Simulation summary

## amorphous SiO2 with 4.1 OH per nm², reaction [C2H3O2]* + AlMe2(OiPr) → Me* + [C2H3O2]AlMe(OiPr) (AlMe2(OiPr) = isopropoxodimethylaluminium) at a full inhibitor layer of acetic acid (bound by AcOH + OH* → C2H3O2* + H2O; 3.4 per nm²), 1.45 nm² cell
r²SCAN+rVV10 results
remark: an unconfirmed saddle; one patch of a glass that a learned potential made; the slab has a lower form
Al–O distance between the reacting atoms in the transition state: 2.96 Å
C–Si distance between the reacting atoms in the transition state: 2.55 Å
Al–C distance between the reacting atoms in the transition state: 2.00 Å
O–Si distance between the reacting atoms in the transition state: 1.74 Å